DFT results

1. Cd2Mg6S5Te3 in P3m1, +1% biaxial strain in the (0001) plane: SevenNet-0 (machine-learned potential) elastic strain energy 1.306 meV/atom, average in-plane stress (tensile positive) 0.749 GPa
2. TiSiGe in Fdd2, ε_[100] = +3%, uniaxial: PBEsol (remark: doubtful) elastic strain energy 9.053 meV/atom
3. La2STeH2 in P-3m1, +3% uniaxial strain along [1-100]: PET-MAD-S 1.6+D3(BJ) (machine-learned potential) elastic strain energy 6.111 meV/atom, σ_uniaxial (tensile > 0) 3.184 GPa
4. La3In4Ge2 in C2/m, +3% biaxial strain in the (001) plane, other dimensions held: PET-OMAD-S (machine-learned potential) elastic strain energy 19.41 meV/atom, average in-plane stress (tensile positive) 3.566 GPa
5. Al6N5As in R3, under biaxial strain of +0.5% in the (0001) plane: SevenNet-l3i5 (machine-learned potential) elastic strain energy 0.630 meV/atom, average in-plane stress (tensile positive) 1.636 GPa
6. alpha-quartz GeO2, ε_[1-100] = +1.5%, uniaxial: r²SCAN elastic strain energy 0.293 meV/atom, σ_uniaxial (tensile > 0) 0.719 GPa
7. gamma-TiAl in P4/mmm, +2.25% uniaxial strain along [110], other dimensions held: EAM (force field) elastic strain energy 2.308 meV/atom, σ_uniaxial (tensile > 0) 1.682 GPa
8. ordered Mg0.25Cd0.25Hg0.5Se in I-42m, (110) plane strained biaxially by +3%, remaining dimensions unchanged: PBEsol elastic strain energy 16.15 meV/atom, average in-plane stress (tensile positive) 2.960 GPa
9. ordered Cd0.125Hg0.375Zn0.5Se in P3m1, under biaxial strain of +0.8% in the (10-10) plane: r²SCAN elastic strain energy 0.914 meV/atom, average in-plane stress (tensile positive) 0.705 GPa
10. Hg3Cu7 in C2/m, ε_[001] = +3%, uniaxial: r²SCAN (remark: doubtful) elastic strain energy 2.464 meV/atom
11. In2B2Al3As7 in R3m, under biaxial strain of -3% in the (0001) plane: GFN1-xTB (tight binding) elastic strain energy 14.65 meV/atom, average in-plane stress (tensile positive) -3.889 GPa
12. Nb2CoIr in Pmn2_1, under biaxial strain of -3% in the (010) plane: PET-MAD-S 1.6 (machine-learned potential) (remark: doubtful: it relaxed to a cell whose proportions differ from the given one's by over 8%) elastic strain energy 9.306 meV/atom, average in-plane stress (tensile positive) -3.849 GPa
13. chalcopyrite ZnGeAs2 in I-42d, under biaxial strain of +2% in the (100) plane: PBEsol elastic strain energy 5.118 meV/atom, average in-plane stress (tensile positive) 1.936 GPa
14. WMo2S2Te4 in P3m1, ε_[11-20] = +1%, uniaxial: r2SCAN+D3(BJ) elastic strain energy 1.034 meV/atom, σ_uniaxial (tensile > 0) 1.481 GPa
15. Co3CuAl3 in R3m, ε_[0001] = +3%, uniaxial: EAM (force field) (remark: doubtful: it relaxed to a cell whose proportions differ from the given one's by over 8%) elastic strain energy 4.712 meV/atom, σ_uniaxial (tensile > 0) 3.566 GPa
16. Cs2MnF5 in P4/mmm, under biaxial strain of +1.5% in the (001) plane: PET-OMat-S (machine-learned potential) (remark: not the ground state) elastic strain energy 1.032 meV/atom, average in-plane stress (tensile positive) 0.473 GPa